DFT results

Mg8B5N10I (Imma, orthorhombic)
functional: r²SCAN
density: 2.42 g/cm³
energy above competing phases: 13 meV/atom
cohesive energy: 5.03 eV/atom

CrB-type NbB (Cmcm), (001) surface
functional: GGA-PBE
work function: 3.5 eV
expt.: NbB (Cmcm): work function 3.61 eV (298 K)

A15 Mo3Ge(310) surface
functional: r²SCAN
surface energy: 2.7 J/m²

RbKGeF6 (F-43m, cubic)
functional: r²SCAN
calculated band gap: 7.3 eV

Li2ZnSiO4 (Pc)
functional: r²SCAN
volume: 10 Å³ per atom

Ba2Pd2Pb (C2/c), (31-1) surface
functional: r²SCAN
work function: 2.9 eV

KMgSb (P4/nmm, tetragonal), interstitial hydrogen atom
functional: r2SCAN+rVV10, against HSE06's band edges
defect's donor level, below the conduction-band bottom: 1.01 eV
interstitial hydrogen's acceptor level above the valence-band top: 0.88 eV
defect's deepest level, from the nearer band edge: 0.88 eV

cubic (3C) SiC with aluminum doping of 10^19 cm⁻³, annealed at 1200 °C after growth at 1800 °C, an anion share of 0.5 and a hydrogen pressure of 10^−1 bar
functional: our DFT code (r2SCAN)
remark: hydrogen from H2 or its compound with the anion, whichever gives it the lower chemical potential
log10 of the holes per cm³: 18.86
acceptor level: 0.0839 eV
supersaturation: -0.766 eV

Na2Ba3Sc2O5Se2 (I4/mmm, tetragonal), element: Na, temperature: 600, vacancies: 2
functional: PET-MAD, by classical dynamics
log10 of Na's tracer diffusion coefficient (or its upper limit) at 600 K with 2% of its sites empty, in dynamics under a universal potential: -6.57 cm²/s
log10 of Na's ionic conductivity (or its upper limit) at 600 K with 2% of its sites empty, in dynamics under a universal potential: -1.94 S/cm
activation energy of Na's diffusion with 2% of its sites empty, in dynamics under a universal potential: 0.21 eV

potassium stannate (K2SnO3) (Pnma, orthorhombic)
functional: HSE
calculated least direct gap: 3.94 eV
calculated band gap with spin-orbit coupling: 3.94 eV

AlPaO4 (I41/a)
functional: HSE
calculated least direct gap: 4.62 eV

yttrium(III) telluride (Y2Te3) (Fddd, orthorhombic)
functional: HSE
calculated band gap: 1.2 eV

WSe2, doped with 10^20 cm⁻³ Nb, grown at 1100 °C with anion share 0.65
functional: VASP (PBEsol with hybrid band edges)
remark: an upper limit
log10 of the compensating charge per cm³: 12

Y2Os (I4/mcm, tetragonal)
functional: GGA-PBE
volume: 25 Å³ per atom

Er2Pt (Fm-3m)
functional: r²SCAN
formation energy: -1.0 eV per atom

Sr6Ni4Ga2O17 (P-6, hexagonal)
functional: r2SCAN+U
volume: 13 Å³ per atom